HSE06 run on cubic TiAl3 (titanium trialuminide) [Pm-3m, cubic], constrained to the TiRu3 lattice finished: density of states within about 0.2 eV of the Fermi energy = 0.437 states/eV per atom, mean carrier speed at the Fermi energy = 6.181 10⁵ m/s
PET-MAD-S 1.6 (machine-learned potential) run on monoclinic CGeSi2 [C2/m, monoclinic] finished: highest zone-center phonon frequency of the computed cell = 740.8 cm^-1, mixing energy relative to SiGe and SiC in the C2/m structure = 108.3 meV per atom
PET-OMat-S (machine-learned potential) run on cubic Ga7Hg [Fm-3m, cubic] finished: average volume per atom = 20.0 Å^3/atom
PBEsol run on tetragonal Ru2SiW [P4/mmm, tetragonal] finished: elastic Debye temperature θ_D = 483.1 K
SevenNet-0 (machine-learned potential) run on Pb3MgSe2Te2 [R3m], -1% biaxial strain in the (10-10) plane finished: lowest zone-center optical phonon frequency (negative if imaginary) = 33.49 cm^-1
r²SCAN run on hexagonal ordered W0.4Mo0.6C [P-6m2, hexagonal] finished: average volume per atom = 10.4 Å^3/atom
PBEsol run on monoclinic Ca6S2Se3Te [C2/m, monoclinic] finished: hole effective mass m_h* harmonically averaged over directions = 0.411 mₑ, Hill shear modulus = 34.52 GPa, Young's modulus E in the Hill approximation = 84.78 GPa, highest zone-center phonon frequency of the computed cell = 259.9 cm^-1, mixing energy relative to Ca2SeTe and Ca2SeS in the R-3m structure = 19.04 meV per atom, Poisson's ratio (Hill) = 0.228
SevenNet-l3i5 (machine-learned potential) run on rhombohedral AlCaPtSr [R3m, rhombohedral] finished: formation energy per atom = -0.70 eV atom⁻¹
PBEsol run on tetragonal Ba6GaInO10 [I-42m, tetragonal] finished: formation energy per atom = -2.25 eV atom⁻¹
SevenNet-0+D3(BJ) (machine-learned potential) run on orthorhombic CuSiO3 (copper metasilicate) [Pmma, orthorhombic] (remark: not the ground state) finished: lowest zone-center optical phonon frequency (negative if imaginary) = 55.36 cm^-1
PET-OMat-S (machine-learned potential) run on tetragonal LuNbSi [P4/nmm, tetragonal] finished: C44 = 59.50 GPa, Poisson's ratio (Hill) = 0.379
PET-OMat-S (machine-learned potential) run on Ba2Te2SeS [P1], -2.4% biaxial strain in the (001) plane finished: average volume per atom = 36.8 Å^3/atom
r²SCAN run on orthorhombic CaCrOTe [Pmn21, orthorhombic] (remark: doubtful) finished: formation energy per atom = -1.65 eV atom⁻¹
LAK run on orthorhombic Al4As3InP2 [Imm2, orthorhombic] (remark: doubtful: it includes the strain energy of another functional's geometry) finished: formation energy per atom = -0.59 eV atom⁻¹
HSE06 run on rhombohedral CaO3Ta [R3c, rhombohedral] (remark: doubtful: it includes the strain energy of another functional's geometry) finished: formation energy per atom = -2.85 eV atom⁻¹
r2SCAN+rVV10 run on monoclinic Re3S2SeTe3 [Cm, monoclinic], P = 6 GPa finished: density of states within about 0.2 eV of the Fermi energy = 0.421 states/eV per atom
SCAN+rVV10 run on hexagonal Mo3Ta4 [P6/mmm, hexagonal], constrained to the Ta4Cr3 lattice finished: density of states within about 0.2 eV of the Fermi energy = 0.857 states/eV per atom
HSE12s run on tetragonal Co2NbRu [P4/mmm, tetragonal] finished: C13 = 189.1 GPa, C33 = 402.6 GPa, C44 = 179.6 GPa, Poisson's ratio (Hill) = 0.273, longitudinal wave velocity of the polycrystalline aggregate = 6.692 km/s, transverse elastic wave velocity in the polycrystal = 3.742 km/s
RPA@r2SCAN run on cubic Cu4HfLi [F-43m, cubic] finished: formation energy per atom = -0.05 eV atom⁻¹
LDA run on tetragonal BiO8V2Y [I-4m2, tetragonal] finished: average volume per atom = 13.3 Å^3/atom
PBEsol run on tetragonal Ca2CuO4 [I4/mmm, tetragonal] finished: bulk modulus B_0 = 133 GPa
TM run on monoclinic AgMoTaW [Pm, monoclinic] finished: calculated electronic band gap = 0.00 eV
BLYP run on monoclinic KNaO5S2 [P21/m, monoclinic] (remark: doubtful: it includes the strain energy of another functional's geometry) finished: formation energy per atom = -1.53 eV atom⁻¹
r²SCAN run on K2CaCl4 [C2/m] finished: cell length a = 13.37 angstrom, lattice parameter b = 4.072 angstrom, lattice constant c = 8.493 angstrom, crystal density = 2.140 g/cm3, mean nearest-neighbor separation = 2.854 angstrom, conventional unit-cell parameter β = 119.2 deg
r²SCAN run on tetragonal Au2CaMg [P4/mmm, tetragonal], [100]–[001] shear strain: +3.6% finished: mean nearest-neighbor separation = 2.894 angstrom, shortest bond length from Au to its first coordination sphere = 2.829 angstrom, first-shell Au bond distance (max.) = 3.470 angstrom
PBEsol run on orthorhombic BaCaCu4In2 [Pmm2, orthorhombic] finished: formation energy per atom = -0.16 eV atom⁻¹
r²SCAN run on KIBr2 [R-3m] finished: effective mass of electrons = 0.72 mₑ
PET-MAD-S 1.6 (machine-learned potential) run on rhombohedral Ge2HfNb [R-3m, rhombohedral] finished: Hill shear modulus = 54.64 GPa, Young's modulus E in the Hill approximation = 145.0 GPa, C11 = 211.8 GPa, C12 = 76.78 GPa, C13 = 126.2 GPa, C33 = 170.8 GPa
HSE06 run on hexagonal InMn [P6/mmm, hexagonal], -2% strain applied along the [11-20] axis finished: density of states within about 0.2 eV of the Fermi energy = 0.441 states/eV per atom, spin polarization around the Fermi energy = -26.06 %, max. atomic spin moment m_s = 4.241 μB, elastic strain energy = 2.489 meV per atom, axial stress under uniaxial loading (tensile positive) = -1.895 GPa
evGW0@r2SCAN run on MgHgO2 [R-3m] finished: calculated min. direct gap = 3.837 eV
HISS run on rhombohedral OPYZn [R-3m, rhombohedral], [1-100]–[11-20] shear strain: +2.25% finished: calculated electronic band gap = 2.20 eV
rev-vdW-DF2 run on L12-ordered Au3Cu finished: calculated electronic band gap = 0.00 eV; vs measured: band gap 0 eV (ordered L1_2, metallic, no gap)